r2SCAN meta-GGA gives the scandium indium nitride Sc2InN3 (#164) (+0.5% uniaxial strain along [0001]) a volume of 11.9 Å³/atom.